First-principles data

According to HSE06+D3(BJ), 2H-niobium diselenide (remark: without LO-TO splitting) has a highest-frequency Γ mode without LO–TO splitting of 326 cm⁻¹.
At the GAM level, Co3Pd [Immm] shows a magnetic moment of 1.5 μ_B/atom.
According to SevenNet-l3i5 (machine-learned potential), Cd4Zn3S6Se [R3m] (+0.5% (0001) biaxial strain) has a cell volume per atom of 24 Å^3/atom.
According to PET-MAD-S 1.6 (machine-learned potential), TiNbMoCu [F-43m] has a frequency of the lowest Γ-point optical mode (negative values denote imaginary frequencies) of 170.6 cm⁻¹.